Computed values

compound  space group  case  functional  result
monoclinic SiGe  No. 8  -  PBEsol  a-axis lattice constant 9.559 angstrom; unit cell dimension b 3.916 angstrom; lattice constant c 15.21 angstrom
rhombohedral HfSiC2(11-20) slab  No. 160  9.8 Å film  HSE06@PBE  calculated energy band gap 1.51 eV